{"formula": "Mg₃O₄Zn", "sg": "P4/mmm", "xc": "HSE", "computed smallest direct gap [eV]": 5.38, "mass density [g/cm3]": 4.46, "ΔE vs. competing phases [meV atom⁻¹]": 32}
{"formula": "Be2GeSiAs4", "sg": "P21", "xc": "r2SCAN+rVV10", "magnetization M [μB/atom]": 0.00}
{"formula": "Mn₃O₈V₃", "sg": "P2/c", "xc": "r²SCAN", "cell volume per atom [A^3/atom]": 10.9}
{"formula": "AsCs₄F₃", "sg": "Cmcm", "xc": "r2SCAN+rVV10", "modulus of elasticity in shear [GPa]": 10, "Young's modulus [GPa]": 26}
{"formula": "Ti13W2O32", "sg": "C2", "xc": "r2SCAN+rVV10", "mass density [g/cm3]": 4.58, "ΔE vs. competing phases [meV atom⁻¹]": 35, "E_coh per atom [eV atom⁻¹]": 6.82}
{"formula": "Ti4NbC4", "sg": "I4/m", "xc": "r²SCAN", "modulus of elasticity in shear [GPa]": 159, "Young's modulus [GPa]": 384}
{"formula": "Tl2Cd23Be5S30", "sg": "P1", "xc": "r2SCANh", "computed electronic band gap Eg with SOC included [eV]": 0.99, "mass density [g/cm3]": 4.75, "ΔE vs. competing phases [meV atom⁻¹]": 51}
{"formula": "Sr4Ti3GeO12", "sg": "R-3m", "xc": "r²SCAN", "heat of formation [eV atom⁻¹]": -3.22}
{"formula": "AgCoO₂", "sg": "P6₃/mmc", "xc": "r2SCAN+U+rVV10", "modulus of elasticity in shear [GPa]": 59, "Young's modulus [GPa]": 160}
{"formula": "Li2HoYTe4", "sg": "P2/m", "xc": "r²SCAN", "heat of formation [eV atom⁻¹]": -1.49}
{"formula": "Bi₂Cu₅Ni₂Sn₆", "sg": "P3̄m1", "xc": "r²SCAN", "bulk elastic modulus [GPa]": 83}
{"formula": "BeZn2Si3As6", "sg": "I-42d", "case": "(110) surface", "xc": "r²SCAN", "ionization potential (IP) [eV]": 5.37}
{"formula": "Al2SnF8", "sg": "P2/c", "xc": "r²SCAN", "modulus of elasticity in shear [GPa]": 37, "Young's modulus [GPa]": 86}
{"formula": "Al₂ScTa", "sg": "P4/mmm", "xc": "r²SCAN", "mass density [g/cm3]": 6.55, "ΔE vs. competing phases [meV atom⁻¹]": 73, "E_coh per atom [eV atom⁻¹]": 5.15, "Fermi-level density of states [per eV per atom]": 0.37}
{"formula": "Ag₁₂Ca₅CdTe₁₂", "sg": "P3̄1m", "xc": "r2SCAN with spin-orbit coupling", "Rashba character of the spin texture around the conduction band minimum in r²SCAN [%]": 0.00, "r2SCAN VBM valley splitting [meV]": 0.000}
{"formula": "Ac₄Cu₂Te₃", "sg": "C2/m", "xc": "r²SCAN", "cell volume per atom [A^3/atom]": 33.0}
{"formula": "Ga2Ti4N3", "sg": "P-3m1", "xc": "r²SCAN", "mass density [g/cm3]": 5.78, "ΔE vs. competing phases [meV atom⁻¹]": 69, "E_coh per atom [eV atom⁻¹]": 5.71, "Fermi-level density of states [per eV per atom]": 0.44}
{"formula": "Ag₄F₅Li", "sg": "I4", "case": "non-spin-polarized", "xc": "r²SCAN", "heat of formation [eV atom⁻¹]": -1.54}
{"formula": "Al2S3", "sg": "R32", "experiment": "Al2S3 (β, disordered-vacancy wurtzite type, P63mc): density 2.495 g/cm³", "xc": "vdW-DF3-opt2", "mass density [g/cm3]": 2.45, "ΔE vs. competing phases [meV atom⁻¹]": 53}
{"formula": "In₁₁P₈Te₄", "sg": "P4̄2m", "xc": "r2SCAN+rVV10", "remark": "with most of the surface rearranged", "average surface energy of the equilibrium crystal shape [J m-2]": 0.50, "fractional area of the dominant set of symmetry-equivalent faces on the Wulff polyhedron [%]": 44, "flatness of the minimum-surface-energy crystal shape": 1.84, "elongation of the equilibrium crystal shape": 1, "particle sphericity from the Wulff construction": 0.85, "energy of formation for a particle 5 nanometres in size [eV atom⁻¹]": -0.211}
{"formula": "Co₂Ga₄SiZn", "sg": "P2", "xc": "r2SCAN+rVV10", "magnetization M [μB/atom]": 0.00}
{"formula": "YCu6Ga6", "sg": "Immm", "case": "(010) surface", "xc": "r²SCAN", "r²SCAN adsorption energy E_ads of molecularly adsorbed NH₃ [eV]": -1.13}
{"formula": "Se₇TeZn₈", "sg": "F4̄3m", "xc": "r²SCAN", "bulk elastic modulus [GPa]": 63}
{"formula": "(0001)-oriented Ir₅Si₄ surface", "sg": "P3̄m1", "xc": "r²SCAN", "specific surface energy [J m-2]": 1.17}